Si(C2H5)(CH3)2-OSiH3 (a model compound for silanized oxides or low-k films) undergoing Si–O cleavage by HF2⁻ in aqueous medium (explicit solvation by 3 further H2O, 1 mol dm⁻³ etchant, direct mechanism involving no adduct, as an alternative to the lowest route found) was studied in ωB97M-V/SMD//B3LYP-D4 (remark: this method missed its lab check), where its Gibbs energy barrier at 25 °C (largest rise from the reactants or any minimum reached first) equals 86.8 kJ/mol. H3PO4-mediated Si–N bond cleavage in the Si(NH2)2(OH)-NHSiH3 cluster model of SiN_x in water (no added explicit water, 1 mol L⁻¹ etchant, associative reaction path) was studied in PBE0-D3(BJ)/SMD//B3LYP-D4 (remark: this method missed its lab check; probably overstates the barrier, as another protonated group would leave first; ωB97M-V's Si-N barriers are far below those from measured etch rates), where its Gibbs energy barrier at 25 °C (largest rise from the reactants or any minimum reached first) equals 45.1 kJ/mol and its log10 of the Eyring rate per bond in s⁻¹ (25 °C, 1 mol/L of etchant) equals 4.9. Si–Sn bond oxidation in SiH3-SnH3 (SiGeSn cluster model) by aqueous H2O2 (3 further explicit waters, etchant at 1 mol/L, a second alternative to the lowest path found, multistep oxidation) was studied in PBE0-D3(BJ)/SMD//B3LYP-D4 (remark: this method missed its lab check), where its Gibbs energy barrier at 25 °C (largest rise from the reactants or any minimum reached first) equals 116.0 kJ/mol. Within LC-ωPBE-D3(BJ)/SMD//B3LYP-D4, the aqueous cleavage of the Ge-O bond of Ge(OGeH3)2(OH)-OGeH3 (a cluster model of GeO2) by HF with H3O⁺ (3 further explicit waters, etchant at 1 mol/L, its parts already together, associative path) (remark: this method missed its lab check) is found to have a Gibbs energy barrier at 25 °C (largest rise from the reactants or any minimum reached first) of 38.3 kJ/mol and a log10 of the Eyring rate per bond in s⁻¹ (25 °C, 1 mol/L of preassociated etchant) of 6.1. the aqueous cleavage of the Ge-Si bond of GeH2-Si on an edge of a ten-atom cage cut from silicon and capped with H, as on a (100) face, with Si elsewhere (a cluster model of SiGe) by water (alt. to lowest path found, direct mechanism with no adduct intermediate, pure H₂O, 3 additional explicit H₂O) was studied in PBE0-D3(BJ)/SMD//B3LYP-D4 (remark: this method missed its lab check; ωB97M-V's barriers for Ge and SiGe are far above those from measured etch rates), where its Gibbs energy barrier at 25 °C (largest rise from the reactants or any minimum reached first) equals 179.8 kJ/mol. Within r²SCAN-D4/SMD//B3LYP-D4, the wet-etch reaction in which liquid water breaks the Si-Si bond of silicon modeled as a Si(OH)3-SiH2F cluster (model with 3 extra explicit waters, reacting associatively in pure water) (remark: this method missed its lab check) is found to have a Gibbs energy barrier at 25 °C (largest rise from the reactants or any minimum reached first) of 91.7 kJ/mol and a log10 of the Eyring rate per bond in s⁻¹ (25 °C, in pure water) of -3.3. the aqueous-phase reaction In(OH)2(H2O)-NHIn(OH)2(H2O) + H2O2 breaking the In-N bond but not the O-O bond of H2O2 (cluster model of InN) (3 additional explicit waters, etchant concentration 1 mol/L, via initial coordination of the entering group to the metal) was studied in ωB97M-V/SMD//B3LYP-D4 (remark: this method missed its lab check; the metal has fewer neighbors than in many solids, so may react far more easily than its film; the metal may hold too few waters; ωB97M-V's barriers on metals are below measured ones; forms with a further bridge, which can be much lower, were left out), where its Gibbs energy barrier at 25 °C (largest rise from the reactants or any minimum reached first) equals 59.7 kJ/mol and its log10 of the Eyring rate per bond in s⁻¹ (25 °C, 1 mol/L of etchant) equals 2.3. the aqueous cleavage of the Si-Si bond of SiF-Si at a corner of a ten-atom cage cut from silicon and capped with H, as on a (111) face (a cluster model of silicon) by acid hydrolysis with H3O⁺ (1 M etchant, 3 more waters treated explicitly, associative channel) was studied in ωB97M-V/SMD//B3LYP-D4 (remark: this method missed its lab check; rough, as its top isn't a saddle; a lower path may exist; probably too high, as the hydronium must stay beside the bond), where its Gibbs energy barrier at 25 °C (largest rise from the reactants or any minimum reached first) equals 165.0 kJ/mol, its log10 of the Eyring rate per bond in s⁻¹ (25 °C, 1 mol/L of etchant) equals -16.1 and its log10 of the second-order Eyring rate constant per bond in L mol⁻¹ s⁻¹ (25 °C, dilute limit) equals -16.1. Within ωB97M-V/SMD//B3LYP-D4, Si–Ge bond oxidation in Si(GeH3)(OH)2-GeH3 (SiGe cluster model) by aqueous H2O2 (2 additional H2O treated explicitly, etchant at 1 mol dm⁻³, oxidation in one elementary step as an alternative to the lowest route found) (remark: this method missed its lab check; ωB97M-V's barriers for Ge and SiGe are far above those from measured etch rates) is found to have a Gibbs energy barrier at 25 °C (largest rise from the reactants or any minimum reached first) of 106.3 kJ/mol. Within PBE0-D3(BJ)/SMD//B3LYP-D4, the aqueous cleavage of the Si-N bond of Si(OPO(OH)2)(OH)2-NHSiH3 (a cluster model of nitride in phosphoric acid) by HF with H3PO4 (reactants plus 3 explicit H2O, preformed etchant complex conc. 1 M, associative mechanism, alt. to lowest path found) (remark: this method missed its lab check; ωB97M-V's Si-N barriers are far below those from measured etch rates) is found to have a Gibbs energy barrier at 25 °C (largest rise from the reactants or any minimum reached first) of 29.1 kJ/mol. Within LC-ωPBE-D3(BJ)/SMD//B3LYP-D4, Ge-Si bond oxidation by H2O2 + HCl in water (SiGe, cluster model Ge(SiH3)(OH)2-SiH3) (3 further explicit waters, etchant at 1 mol/L, its parts already together, a second alternative to the lowest path found, multistep oxidation) (remark: this method missed its lab check; ωB97M-V's barriers for Ge and SiGe are far above those from measured etch rates) is found to have a Gibbs energy barrier at 25 °C (largest rise from the reactants or any minimum reached first) of 105.3 kJ/mol. Within PBE0-D3(BJ)/SMD//B3LYP-D4, aqueous OH⁻ etching of the Si–Si bond in SiF3-SiH2PH2, a cluster model of P-doped Si (1 M etchant, 3 more waters treated explicitly, associative channel) (remark: this method missed its lab check) is found to have a Gibbs energy barrier at 25 °C (largest rise from the reactants or any minimum reached first) of 67.3 kJ/mol and a log10 of the Eyring rate per bond in s⁻¹ (25 °C, 1 mol/L of etchant) of 1.0.